PBE0-D3(BJ)/SMD//B3LYP-D4 with no outer waters predicts that the aqueous conversion of [Pb(H2PO4)(H2O)4]⁺ (roughly square pyramidal, singlet, ligand bound by 1 phosphoryl O, protonated at phosphoryl O ×2) to [Pb(H2PO4)(H2O)3]⁺ (seesaw, singlet, ligand bound by 1 phosphoryl O, protonated at phosphoryl O ×2) (balanced by liquid water; ligand, in any protonation state: phosphate) (remark: not checked against measurements) has a standard Gibbs free energy change at 25 °C of -2.7 kJ mol⁻¹.
transition-state theory on r2SCAN+rVV10 gives the reaction [C6H4N3]* + MoO2Cl2 → Cl* + [C6H4N3]MoO2Cl* at a full inhibitor layer of benzotriazole (bound by benzotriazole → C6H4N3* + ½ H2; 5.0 per nm²), less one molecule per cell, on bare TiN(100) (1.78 nm² cell, gas at 10 Pa) (remark: not checked against measurements; an unconfirmed saddle; its electronic state is in doubt; the product can fall back, so it assumes a further step that takes 1 s; with estimated vibrations) a log10(r_net / s⁻¹) per site at 250 °C, competing reactions neglected of -11.7, a log10(r_net / s⁻¹) per site at 400 °C, competing reactions neglected of -11.8 and a log10(r_net / s⁻¹) per site at 550 °C, competing reactions neglected of -12.4.
DFT-PBEsol predicts that the band of the Si-C stretch of CH3 bonded to Si (mixed with the wag of SiH2 bonded to C and Si; one mode per cell) at the reacting site after the step SiH3CH3(g) → SiH2CH3* + H* (at two bonded surface atoms (bare Si and bare Si)) on (110)-oriented silicon with hydrogen surface termination outside the reaction site (A_cell = 1.3 nm²) (remark: the product may have lower forms) has a harmonic frequency ω of 689 1/cm.
scalar-relativistic Hartree-Fock gives the V–As pair (neutral atoms, isolated) (lowest state found, E(AB) − E(A) − E(B)) (remark: not checked against measurements) an interaction potential at an internuclear distance of 0.6 Å of 701.3 eV, an interaction potential at an internuclear distance of 0.7 Å of 425.3 eV, an interaction potential at an internuclear distance of 0.8 Å of 271.7 eV, an interaction potential at an internuclear distance of 0.9 Å of 176.2 eV, an interaction potential at an internuclear distance of 1 Å of 113.1 eV and an interaction potential at an internuclear distance of 1.1 Å of 72.92 eV.
ωB97M-V//ωB97X-D3(BJ) gives the gas-phase dissociative electron attachment e⁻ + MoO2(NMe2)2 → MoO(NMe2)2 + O⁻ (remark: not checked against measurements) a 0 K thermochemical threshold energy of 5.00 eV.
CCSD(T)//PBE0-D3(BJ) predicts that the gas-phase reaction AlH2(NHtBu) → AlH + tBuNH2 (remark: not checked against measurements) has an enthalpy of reaction at 298 K of 209.8 kJ mol⁻¹.
rev-vdW-DF2 predicts that SiH₂F₂ adsorbed on the (101̄2) facet of TaSi₂ with Si as the terminating layer (remark: this method missed its lab check on binding energies) has a Gibbs free energy change on adsorption (harmonic) at 200 °C and 10 Pa of 0.45 eV, a Gibbs free energy change on adsorption (harmonic) at 300 °C and 10 Pa of 0.71 eV and a Gibbs free energy change on adsorption (harmonic) at 400 °C and 10 Pa of 0.97 eV.
DFT-r2SCAN predicts that rhombohedral lithium metatantalate (space group R3c) (LiNbO3-type structure, in hydrostatic tension) has a triaxial modulus 3B (three times the bulk modulus) of 416 GPa.